Computed values

crystal & symmetry & system & functional & remark & binding energy E_b (positive values indicate an attractive interaction) [eV] \\
\hline
Cu & Fm-3m & Al_Cu + C_i defect complex, separated by 3.20 Å, 3 host atoms adjacent to both, 6 Cu around C, 108-site supercell & PBEsol on rescaled r2SCAN geometries & not checked against measurements & -0.035 \\